Compound; Space group; Case; Theory; Remark; Result
TiAu2Al; Fm-3m; Pt substituting for Au, 1 in 16; OFR2; -; electronic DOS in a window of about ±0.4 eV centered on the Fermi energy 0.571 states/eV per atom
Sc4RuCu2Ga; No. 166; neutral gallium vacancy (V_Ga), 32-atom cell; r2SCAN+SOC; -; electronic DOS in a window of about ±0.4 eV centered on the Fermi energy 0.616 states/eV per atom
La2AgAl7; P-4m2; neutral La-on-Al antisite (site 2 of 5), 40-atom cell, from the pure elements; r2SCAN+D3(BJ)-ATM+SOC; -; E_f 2.3 eV
NiBiTe; P3m1; P substituting for Bi, 1 in 9; r2SCAN+SOC; doubtful: it includes the strain energy of another functional's geometry; substitution energy 0.2 eV
GaAl5As6; No. 115; silicon on the gallium site (Si_Ga), 1 in 4; DFT-r2SCAN; -; "a-axis length 4.026 Å; unit-cell edge length c 16.89 Å; ⟨d⟩ from the doped site to its 4 NNs 2.398 Å; ΔV_atom/V_atom -0.226 %"
BaO6Cl2; Fdd2; (010) surface, 10.0 Å film; DFT-PBEsol; -; surface formation energy 0.2 J/m^2
Rb3AuI2; I4/mmm; (100) surface, 5.1 Å film; SOGGA; doubtful: it includes the strain energy of another functional's geometry; surface formation energy 0.1 J/m^2
V3MnGa2C2; No. 156; -; DFT-r2SCAN; -; "electronic DOS in a window of about ±0.4 eV centered on the Fermi energy 0.480 states/eV per atom; spin polarization around the Fermi energy -9.62 %; highest spin moment of any atom 2.534 μ_B"
ordered InP0.375As0.625; No. 160; neutral oxygen at an interstitial site (O_i), 48-atom cell, from the pure elements; AM05; doubtful: it includes the strain energy of another functional's geometry; E_f -1.3 eV
ordered GaSe0.625S0.375; No. 156; neutral selenium vacancy (V_Se) (site 2 of 5), 48-atom cell; HISS; -; "calculated largest eigenvalue gap in the neighborhood of the Fermi level 1.304 eV; calculated HOMO-LUMO gap 1.304 eV"
Ag2AlTe3; Cc; -; DFT-PBEsol; -; average volume per atom 30 Å3/atom
Ti3Pd5; No. 123; indium on the titanium site (In_Ti) (next to 9 Pd and 5 Ti), 8.33% In; DFT-r2SCAN; -; electronic DOS in a window of about ±0.4 eV centered on the Fermi energy 0.615 states/eV per atom